| formula | symmetry | theory | remark | energy of mixing from YVO4 and YAsO4 in the I41/a structure [meV/atom] |
|---|---|---|---|---|
| Y2VAsO8 | I-4 | AM05 | doubtful: it includes the strain energy of another functional's geometry | -1.944 |